Computed values

- orthorhombic TaCa3N3 in Cmcm, orthorhombic, (001) face, thickness t = 12.7 Å: HSE calculated band gap 0.7 eV
- triclinic Sc2GeTe4 in P-1, triclinic, (001) face, thickness t = 12.8 Å: r2SCAN+SOC ionization energy 5.0 eV
- Hf2TaMoSi2 in Pmc21: GGA-PBEsol bulk modulus 191 GPa
- NiAs-type CoSb in P63/mmc, (11-20) surface, 5.7 Å film: HISS net magnetic moment 0.6 μB/atom
- Hf2CuIn in I4/mmm: PET-OMat-S (machine-learned potential) bulk modulus 107 GPa
- orthorhombic CoZrGe in Pnma, orthorhombic, (001) face, thickness t = 10.7 Å: HSE work function 3.4 eV
- Zn6Cd2SeTe7 in Pmm2: LDA (remark: doubtful: it includes the strain energy of another functional's geometry) formation energy -0.3 eV/atom
- triclinic Ta4Zr3C7 in P-1, triclinic, neutral point defect Vac(Zr) (site 2 of 2), 42-atom host supercell: HSEsol density of states within about 0.4 eV of the Fermi level 0.218 states/eV per atom